{"formula": "NdHf3S6", "sg": "C2/m", "xc": "r2SCAN+rVV10", "bulk modulus [GPa]": 73}
{"formula": "AgCu2PSe4", "sg": "I-4", "xc": "r²SCAN", "bulk modulus [GPa]": 65}
{"formula": "Ag2MgTe2", "sg": "Fdd2", "case": "carriers: both", "xc": "HSE06 with spin-orbit coupling where it matters, averaged at 300 K, over all directions", "average hole effective mass (HSE06) [mₑ]": 0.47}
{"formula": "NiGa", "sg": "P6/mmm", "xc": "GGA-PBEsol", "volumetric mass density [g cm⁻³]": 7.75, "energy relative to the most stable decomposition products [meV atom⁻¹]": 20, "electronic DOS g(EF) [per eV per atom]": 0.39}
{"formula": "ZnV4O11", "sg": "C2/m", "xc": "HSE06", "computed lowest direct bandgap [eV]": 3.44}
{"formula": "SrLa2O2(O2)2", "sg": "C2/m", "xc": "HSE06", "computed E_gap [eV]": 5.14}
{"formula": "Ta2Nb4GaAl3", "sg": "Immm", "xc": "r2SCAN+rVV10", "magnetic moment per atom [μB per atom]": 0.00}
{"formula": "SiB2C4SOClF27(110)", "sg": "P1", "xc": "r2SCAN+D4", "E_surf [J m-2]": 0.06}
{"formula": "Hg3ZnAu8O16", "sg": "P-4m2", "xc": "DD-RSH-CAM with spin-orbit coupling", "computed E_gap [eV]": 3.01}
{"formula": "BeIn4Se7", "sg": "C2", "xc": "r²SCAN", "heat of formation [eV atom⁻¹]": -0.73}
{"formula": "TiNb2Sb", "sg": "P42/mmc", "xc": "r2SCAN+rVV10", "bulk modulus [GPa]": 165}
{"formula": "AuSbTe", "sg": "C2/c", "xc": "r2SCAN+rVV10", "bulk modulus [GPa]": 38}